Calculated properties

Si: silicon with 2 Si removed, in charge state −1, structure a40d67
functional: PBEsol
energy referenced to the starting point: -1.29 eV